At the PBEsol level, PtMn (P4/mmm) (at 10 GPa, started as Cmmm) (remark: doubtful) shows a ΔH relative to the CsCl structure type of -48.06 meV/atom.
According to CHGNet 0.3.0 (machine-learned potential), rhombohedral FePd (R3̄m, rhombohedral) (at a pressure of 1.5 GPa) has a ΔH relative to the CsCl structure type of 25.15 meV/atom.
According to PET-OMAD-S (machine-learned potential), orthorhombic TiNi (Pmma, orthorhombic) (at a pressure of 9 GPa) has a ΔH relative to the CsCl structure type of -39.18 meV/atom.
At the MEAM (force field) level, L11 PtCu (R-3m) (at 12 GPa) shows a ΔH relative to the CsCl structure type of -87.24 meV/atom.